DFT results

We ran PBEsol on Si: silicon with 1 B added and 3 Si removed, in charge state −2, structure d3dc83 and found that its relative energy (starting structure = 0) is -1.34 eV.